Mo(110) (clean surface), MoF6 adsorbed on a full inhibitor layer of ethanol (bound by EtOH → C2H5O* + ½ H2; 5.9 per nm²), less one molecule per cell,, 1.54 nm² supercell, gas pressure 10 Pa | transition-state theory on optB88-vdW//r2SCAN+rVV10 (remark: not checked against measurements; the inhibitors move aside, over an unknown barrier; the reference layer relaxed to a lower form; with estimated vibrations) | log10 of the equilibrium fractional coverage by the intact molecule at 400 °C, ignoring reactions 0.0
W(110) (clean surface), reaction HfI4 → HfI3* + I* at a full inhibitor layer of aniline (bound by aniline → C6H6N* + ½ H2; 2.7 per nm²), less one molecule per cell,, 1.48 nm² supercell, gas pressure 10 Pa | transition-state theory on rev-vdW-DF2//r2SCAN+rVV10 (remark: not checked against measurements; other bonds change too; with estimated vibrations) | log10(net TOF / s⁻¹) at 150 °C, without competing reactions 3.9 | log10(net TOF / s⁻¹) at 250 °C, without competing reactions 3.9 | log10(net TOF / s⁻¹) at 350 °C, without competing reactions 3.9
amorphous HfO2 with 6.7 OH per nm², carrying the product of Ru(tmm)(CO)3 → Ru(tmm)(CO)2* + CO, reaction Ru(tmm)(CO)2* + H2 → Ru(tmm)(CO)2(H2) (which leaves the surface), 1.19 nm² of surface per supercell | r2SCAN+rVV10 (remark: one patch of a glass that a learned potential made; the reference surface relaxed to a lower form) | dTS(Ru–H) of the bond formed in the reaction 2.63 Å | dTS(Ru–O) of the bond cleaved in the reaction 3.02 Å | lower limit of the transition-state imaginary frequency 197 cm⁻¹ | ΔZPE‡ relative to the separated reactants 0.07 eV
O-Ru(C6H6)(chd·H)*-modified a-Al2O3 (7.2 OH per square nanometre), the chemisorbed product of O-H* + Ru(C6H6)(chd) → O-Ru(C6H6)(chd·H)*, reaction Ru(C6H6)(chd·H)* + H2 → Ru(chd·H)(H2)* + C6H6 (with the co-reactant's H-H bond parted), 1.11 nm² supercell, gas pressure 10 Pa | transition-state theory on HSE06-D3(BJ)//r2SCAN+rVV10 (remark: not checked against measurements; a higher saddle may lie on the way; a lower path may exist; one patch of a glass that a learned potential made; the slab has a lower form; with estimated vibrations) | activation energy for reaction out of the adsorbed state from the Arrhenius equation at 250 °C 1.01 eV | log k (base 10, k in s⁻¹) for the surface reaction from the adsorbed state at 250 °C 2.4 | log10 of the reaction probability at 250 °C -10.3